Simulation summary

| crystal | case | theory | remark | result |
|---|---|---|---|---|
| O(2×2)/Ru(0001) surface with hcp-site O at 1/4 ML coverage | surface Ru atom (bonded to H, O and 9 Ru; 1.1 Å below the adsorbate-free surface's top heavy atom; one of 2 alike) beside reacted H2Se (split into HSe (on Ru) and H (on Ru)), coverage 0.99 per nm² | PBEsol ΔSCF on r²SCAN+rVV10 geometries | its lab check passed, but had no case like this; other products may be lower | binding energy of the Ru 3d5/2 photoemission line (zero at the Fermi level, calibrated using one measured line) 280.04 eV; ruthenium 3d5/2 core-electron binding energy shift (ΔCEBE) from the same level in the substrate 0.04 eV |
| clean (110) surface of RuAl | surface Ru atom (bonded to 6 Al and 4 Ru, and to Si of the adsorbate; 0.1 Å above the adsorbate-free surface's top heavy atom) beside reacted SiH2 (split into SiH (on Ru) and H (on Ru)), coverage 1.00 per nm² | PBEsol ΔSCF on r²SCAN+rVV10 geometries | its lab check passed, but had no case like this; its calibration, in a metal, may not carry over; other products may be lower | binding energy of the Ru 3d5/2 photoemission line (zero at the Fermi level, calibrated using one measured line) 278.87 eV |
| H–Si(111) (one Si–H bond per top-layer atom) | Ru atom (in H2O4Ru; bonded to 4 O, and to 3 Si of the surface) of reacted RuO4 (split into Ru (on Si), 2 × OH (with H from the slab, on Si) and 2 × O (on Si)), coverage 0.87 per nm² | HSE06 ΔSCF on r²SCAN+rVV10 geometries | its lab check passed, but had no case like this; its calibration, in a metal, may not carry over; other products may be lower; less sure, as electrons probably drifted into a level that the hole pulls down; less sure for a transition metal in a compound | Ru 3d5/2 core-electron binding energy (CEBE) from the adsorbate-free substrate's vacuum level on a scale anchored to one measured line 283.17 eV |
| bare W(110) | Ru atom (bonded to 4 O) of intact adsorbed RuO4, coverage 0.88 per nm² | PBEsol ΔSCF on r²SCAN+rVV10 geometries | its lab check passed, but had no case like this; partly dissociated, with a bond stretched by over 18%; its calibration, in a metal, may not carry over; at best metastable, as a reacted form is lower; less sure for a transition metal in a compound | binding energy of the Ru 3d5/2 photoemission line (zero at the Fermi level, calibrated using one measured line) 280.65 eV |
| pristine am-InGaZnO$_{4}$ surface | Ru atom (bonded to 10 C, and to In of the surface) of intact adsorbed RuCp2, coverage 0.86 per nm² | HSE06 ΔSCF on r²SCAN+rVV10 geometries | its lab check passed, but had no case like this; one small patch, and a learned potential made the glass; its calibration, in a metal, may not carry over; a bond of the surface opens; less sure for a transition metal in a compound | Ru 3d5/2 core-electron binding energy (CEBE) from the adsorbate-free substrate's vacuum level on a scale anchored to one measured line 287.46 eV |
| Mo(110), with half a layer of O in threefold hollows (2×1) | Ru atom (in O4Ru; bonded to 4 O, and to 2 Mo of the surface) of reacted RuO4 (split into O3Ru (on Mo) and O (on Mo)), coverage 0.89 per nm² | r²SCAN ΔSCF on r²SCAN+rVV10 geometries | its lab check passed, but had no case like this; its calibration, in a metal, may not carry over; other products may be lower; less sure for a transition metal in a compound | binding energy of the Ru 3d5/2 photoemission line (zero at the Fermi level, calibrated using one measured line) 281.00 eV |
| clean (111) surface of iridium | Ru atom (in O3Ru; bonded to 3 O, and to Ir of the surface) of reacted RuO4 (split into O3Ru (on Ir) and O (on Ir)), coverage 0.98 per nm² | PBEsol ΔSCF on r²SCAN+rVV10 geometries | its lab check passed, but had no case like this; its calibration, in a metal, may not carry over; other products may be lower; less sure for a transition metal in a compound | binding energy of the Ru 3d5/2 photoemission line (zero at the Fermi level, calibrated using one measured line) 281.69 eV |